First-principles data

We ran r²SCAN+SOC on the (110) surface of RbKCl2 (P4/mmm) (16.4 Å film) (remark: doubtful: it includes the strain energy of another functional's geometry) and found that its surface energy is 0.1 J/m2.
We ran WC on the (11-20) Na$_{2}$TaNbO$_{6}$ surface (R-3) (8.3 Å film) and found that its ionization energy is 6.2 eV.